Calculated properties

compound  system  theory  remark  result
α-cristobalite SiO2(101) with 4.9 single silanols per nm²  reaction O-Mg(C5H5)* + H2 → O-MgH* + CpH (co-reactant's ligand exchange; following O-H* + MgCp2 → O-Mg(C5H5)* + CpH; the grafted Mg is bonded to one O and one OH of the surface), 1.63 nm² cell  HSE06-D3(BJ)//r2SCAN+rVV10 with a CCSD(T) cluster correction  not checked against measurements  energy change on reactant adsorption (adsorbed minus separated) -0.05 eV; ΔE_rxn (separated reactants → separated products) 1.27 eV; reaction energy ΔE_r before product desorption, referenced to the separated reactants 0.59 eV; energy required to desorb the gaseous product 0.68 eV
Ge(100)-(2×1), with one H on each dimer atom  etch step (*Ge)2(*GeH)Ge• + NF3(g) → (*Ge)2(*GeH)GeF + NF2(g) (the dangling bond taking F from NF3), 1.28 nm² cell  HSE06-D3(BJ)//r2SCAN+rVV10 with a ωB97M-V cluster correction  not checked against measurements  energy change on adsorption of the intact reactant (negative if bound) -0.13 eV; ΔE (separated reactants → separated products) -2.29 eV; reaction energy before product desorption (relative to isolated reactants) -2.43 eV; E_des of the gaseous product 0.15 eV
Si(100)-(2×1), with one H on each dimer atom  etch step H2O2(g) → H2O (near the surface, with no covalent bond to it) + O (on the site's neighbour Si and a further Si), with the surface's Si-Si parted (the first reaction of H2O2 near the Si-Si back bond of (*Si)2(*SiH)SiH; biaxially strained by +2%), 1.23 nm² cell  r2SCAN+rVV10  not checked against measurements  energy change on adsorption of the intact reactant (negative if bound) -0.31 eV; relative energy of the product (separated reactants = 0) -5.14 eV